DFT results

cubic Ba2YMoO6 in #225, La_{Y}, 1 out of 4 by DFT-PBEsol -> substitution energy E_sub 1.46 eV